Simulation summary

compound  space group  system  theory  result
rhombohedral Mg$_4$PtAu$_2$  R$\bar{3}$m, no. 166  -  r2SCAN meta-GGA  mean Bader basin volume (Mg) 6.2 Å³; mean Bader basin volume (Pt) 28.7 Å³; mean Bader basin volume (Au) 37.9 Å³
orthorhombic Ba$_2$InSn$_3$  Fmmm, no. 69  tin-119 Mössbauer spectra  r2SCAN meta-GGA  mean isomer shift against CaSnO3 or SnO2 2.14 mm/s
tetragonal CaBi$_2$F$_8$  I4/mmm, no. 139  -  r2SCAN meta-GGA  electrons per atom (filled shells, Bi 6s) 1.9; band centre from the valence band top (filled shells, Bi 6s) -7.05 eV; electrons per atom (filled shells, Bi 6p) 0.9; band centre from the valence band top (filled shells, Bi 6p) -3.89 eV; electrons per atom (filled shells, F 2p) 5.7; band centre from the valence band top (filled shells, F 2p) -2.47 eV
monoclinic C$_{18}$H$_{14}$FNO$_4$  P2$_1$, no. 4  -  r²SCAN+rVV10  distance to the next valence band 0.00 eV